compound & space group & system & theory & remark & result \\
\hline
splitting of Si(OH)F2–CH3 (a cluster mimicking low-k organosilica) at the Si–C bond by F⁻ in water & - & 3 further explicit waters, etchant at 1 mol/L, associative path & PBE0-D3(BJ)/SMD//B3LYP-D4 & this method missed its lab check & maximum Gibbs energy rise from the reactants or any minimum to a later transition state at 25 °C 153.3 kJ/mol; per-bond log10 TST rate (rate in s⁻¹) for 1 M etchant at T = 25 °C -14.1 \\
diamond cubic Si & Fd-3m, No. 227 & Au_Si-O_i associate, charge +1, Cs symmetry, atom: the defect's O, with 2 Si as neighbours & r2SCAN & - & Si–O–Si valence angle 159 ° \\
S–Ta pair (neutral atoms, isolated) & - & lowest electronic state found, head-on collision, by centre-of-mass energy & scalar-relativistic CCSD(T) & not checked against measurements; lacks spin-orbit coupling, which matters here & minimum internuclear distance at a collision energy of 1 eV 1.647 Å; minimum internuclear distance at a collision energy of 3 eV 1.601 Å; minimum internuclear distance at a collision energy of 10 eV 1.487 Å; minimum internuclear distance at a collision energy of 30 eV 1.309 Å; minimum internuclear distance at a collision energy of 300 eV 0.813 Å \\
shorted metal-ferroelectric-metal structure of Pca2_1 Hf0.5Zr0.5O2(111) with Ru(0001) as top and bottom electrodes & - & 6 cation planes thick, ordered alloy, hcp Ru strained to fit the film, abrupt single-domain model, polarization counted from cubic fluorite, with Ta in place of all the outermost cations and 1/2 O added for each outermost cation at its top interface, polarized toward the top interface, planes counted from the interface that the polarization points away from & r2SCAN+rVV10 & not checked against measurements; the film became distorted at an interface & Bader charge averaged over the cations in cation plane 1 2.56 e; Bader charge averaged over the cations in cation plane 2 2.67 e; Bader charge averaged over the cations in cation plane 3 2.67 e; Bader charge averaged over the cations in cation plane 4 2.67 e; Bader charge averaged over the cations in cation plane 5 2.67 e; Bader charge averaged over the cations in cation plane 6 2.72 e \\
deprotonation of [Sb(C2H3O2)(OH)2(H2O)] to [Sb(C2H3O2)(OH)3]⁻ and H⁺ in aqueous solution & - & ligand, in any protonation state: acetate & r2SCAN-D4/SMD//B3LYP-D4 with no outer waters and a literature proton hydration energy & the same calculation in ωB97M-V/SMD missed its lab check; the method's mean absolute error on like measurements is 4.0 log units & acid ionization constant (pK_a) at 25 °C 6.7 \\
amorphous In-Ga-Zn oxide (In:Ga:Zn = 1:2:1) & - & In atom (bonded to 5 O; 3.52 Å from the defect) at interstitial H (charge -1; as a hydroxyl; nearest metals Ga at 2.5 Å, Ga at 2.6 Å, Zn at 2.6 Å, In at 2.8 Å and Ga at 2.8 Å) & HSE06 on r2SCAN geometries & such values missed their lab check, which had only other elements; a learned potential made the glass; it may ionize in a larger cell; metals trap two of the electrons, and in HSE06 such forms are almost never as stable as charge +1 & QCC C_Q for In-115 284 MHz \\
bond cleavage in CH3C* yielding CH2C* + H* on ε-TaN(10-11) terminated by N atoms & - & - & rev-vdW-DF2 & the barrier may be too low, as DFT didn't follow the whole path; the saddle is mainly another motion than the bond's breaking & r(C···H) of the scissile bond in the transition structure 2.89 Å; absolute value of the transition-state imaginary frequency, frozen slab 77 cm^-1; q_ads(TS), net Bader charge -1.37 e; ZPVE correction to the forward barrier height -0.14 eV \\
the reaction CHCHCH* → C2H2* + CH* on Ni/Si-terminated NiSi(111) precovered with 13.0 Si per nm² & - & 1.16 nm² cell & optB88-vdW//rev-vdW-DF2 & not checked against measurements & reaction energy relative to isolated adsorbed species, without coadsorbate interactions 0.28 eV \\
amorphous 2:3:1 indium-gallium-zinc oxide & - & O atom (of a hydroxyl; neighbours Ga at 2.00 Å (which has 4 O), In at 2.28 Å (5 O), Zn at 2.37 Å (5 O); H at 0.974 Å; 0.97 Å from the defect) at interstitial H (charge +1; as a hydroxyl; nearest metals Ga at 2.4 Å, Zn at 2.8 Å, In at 2.8 Å, In at 3.4 Å and In at 3.5 Å) & HSE06 on r2SCAN geometries & such values missed their lab check; a learned potential made the glass; the sign means little, as η is near 1 & oxygen-17 quadrupolar coupling C_Q -5.90 MHz; asymmetry parameter of the nuclear quadrupole interaction 0.92 \\
H adlayer on δ-Ni2Si (100) with Ni termination, indexed with b < a < c & - & 1.05 nm² cell & rev-vdW-DF2 & - & work function for an areal density of 11.5 adsorbates per nm² 5.33 eV; average QTAIM (Bader) charge per adsorbate at 11.5 nm⁻² -0.33 e; work function for an areal density of 13.4 adsorbates per nm² 5.32 eV; average QTAIM (Bader) charge per adsorbate at 13.4 nm⁻² -0.30 e \\
gas-phase dissociative electron attachment e⁻ + Hf(tBu)(OMe)3 → Hf(tBu)(OMe)2⁻ + OCH3 & - & - & B2GP-PLYP-D3(BJ)//ωB97X-D3(BJ) & not checked against measurements & thermochemical threshold at 0 K 5.08 eV \\
hydroxylated low-quartz SiO2(0001) with 9.7 geminal Si-OH per nm² & - & etch step (*O)2Si(OH)2 + HF(g) + H2O(g) → (*O)SiF(OH)2 + *OH + H2O(g) (HF breaking the Si-O back bond, with H2O as the proton's relay), 1.44 nm² cell & rev-vdW-DF2//r2SCAN+rVV10 & r2SCAN+rVV10 missed its lab check on barriers; a better way to the gas may need less & maximum energy climb along the path through desorption, from any state to a later one 1.59 eV \\
alpha-TeO2 & - & Ta_Te center & r2SCAN & - & nearest-neighbour distance dNN of Ta (neighbour: O), charge +1 1.80 Å; Ta displacement from the ideal lattice site, charge state +1 0.24 Å; nearest-neighbour distance dNN of Ta (neighbour: O), charge -1 1.85 Å; Ta displacement from the ideal lattice site, charge state -1 0.13 Å \\
B–Sc pair (neutral atoms, isolated) & - & lowest electronic state found & scalar-relativistic r2SCAN & - & energy of the next electron configuration found above the lowest at 0.1 Å separation 0.20 eV; energy of the next electron configuration found above the lowest at 0.125 Å separation 0.22 eV; energy of the next electron configuration found above the lowest at 0.15 Å separation 0.24 eV; energy of the next electron configuration found above the lowest at 0.2 Å separation 0.07 eV; energy of the next electron configuration found above the lowest at 0.25 Å separation 0.07 eV; energy of the next electron configuration found above the lowest at 0.3 Å separation 0.24 eV \\
reaction TaBr* + H* → Ta* + HBr* on Al-terminated Al3Ta(110) & - & - & r2SCAN+rVV10//rev-vdW-DF2 & the same calculation in rev-vdW-DF2 missed its lab check; a lower minimum lies just before the saddle; the top lies below the separated reactants or products & reaction barrier referenced to the separately adsorbed reactants 2.33 eV \\
InGaZnO4 (amorphous) & - & O atom (bonded to 3 In and 1 Ga; 3.48 Å from the defect) at an O vacancy (charge 0; the missing O was bonded to 1 In, 1 Ga and 1 Zn; nearest metals Zn at 1.7 Å, Ga at 1.7 Å, In at 2.5 Å, Ga at 2.6 Å and In at 2.9 Å) & r2SCAN & such values missed their lab check; a learned potential made the glass; includes a lasting rearrangement of the glass; the sign means little, as η is near 1 & oxygen-17 quadrupolar coupling C_Q -2.40 MHz; asymmetry parameter of the nuclear quadrupole interaction 0.92 \\